Simulation summary

According to r2SCAN+rVV10, a Sc2Ni3Zn(10-10) slab in P63/mmc (8.6 Å film) has a vacuum work function of 3.59 eV.
According to DFT (PBEsol), a neutral Pb-on-In antisite in a sheet of In2PbF4 (28-atom cell) (remark: doubtful) has a vacuum work function of 2.75 eV.
At the DFT (PBEsol) level, a (100) film of SrAg5In (about 7 Å thick, with Li for the outermost Ag) shows a vacuum work function of 2.85 eV.
At the HSE06 hybrid DFT level, the (110) surface of RuPtZnAl in F-43m (8.5 Å film) shows a vacuum work function of 4.72 eV.
According to DFT (PBEsol), the (11-20) surface of V2CS in R-3m (6.1 Å film) has a vacuum work function of 4.26 eV.
At the DFT (PBEsol) level, the (101) surface of Rb2OsCl4Br2 in I4/mmm (11.6 Å film) shows a vacuum work function of 5.01 eV.
At the r2SCAN meta-GGA level, a SrRuGe3(100) slab in I4mm (8.9 Å film) shows a vacuum work function of 3.73 eV.
According to r2SCAN meta-GGA, a TiNiSi(10-10) slab in P-62m (20.9 Å film) has a vacuum work function of 3.57 eV.